First-principles data

reaction Ru(acac)2(CO)2* → Ru(CH3C(O)CHC(CH2)O)(acac)(CO)2* + H* on Ru(0001) precovered with 12.6 Si per nm², 1.59 nm² cell, acac: acetylacetonate by rev-vdW-DF2 (remark: this method missed its lab check on clean surfaces' barriers; the layer has a lower arrangement that the search missed; the barrier may be far too high, as the path may not begin at the reactant's lowest pose; the surface itself rearranges; the layer rearranges into a lower form than its reference; the search may have missed a lower arrangement of the layer; only an estimate, as no saddle converged) => apparent activation energy relative to the gas-phase reactant -0.09 eV
decomposition of surface-bound SiH₃I to surface-bound SiH₂I and hydrogen adatom on Mo(111) by optB88-vdW//rev-vdW-DF2 (remark: the same calculation in rev-vdW-DF2 missed its lab check; it probably has a faster way to split; only an estimate, as no saddle converged; a reactant or product has no intact minimum) => apparent activation energy relative to the gas-phase reactant -2.16 eV
N₂H₄* dissociation into NH₂NH* + H* on the Rh(111) surface at an acac coverage of 1.3 nm⁻², 1.57 nm² cell, acac: acetylacetonate by optB88-vdW//rev-vdW-DF2 (remark: the same calculation in rev-vdW-DF2 missed its lab check on clean surfaces' barriers; any barrier to entering the layer is left out) => apparent activation energy relative to the gas-phase reactant -0.80 eV